According to r²SCAN+rVV10, monoclinic (P21/c) HfO2 with Be on 3.12% of the cation sites and compensating vacancies on 1.56% of the O sites (clamped to the polar phase's (111) plane at -2% biaxial strain, in its own lowest orientation, one quasi-random Hf31BeO63 cell) (remark: the monoclinic phase is strongly distorted) has an average Bader charge of Be of 1.76 e, an average Bader charge of Hf of 2.73 e and an average Bader charge of O of -1.37 e.
According to r²SCAN+rVV10, Hf₀.₅Zr₀.₅O₂:Be (Pca2₁, 3.12% cation-site substitution, 1.56% of O sites vacant for charge balance) (in-plane lattice fixed to the polar phase's (001) plane at 0% biaxial strain, most stable orientation of this phase, one Zr₁₆Hf₁₅BeO₆₃ special quasirandom structure) has an average Bader charge of Be of 1.76 e, an average Bader charge of Hf of 2.73 e, an average Bader charge of Zr of 2.69 e and an average Bader charge of O of -1.36 e.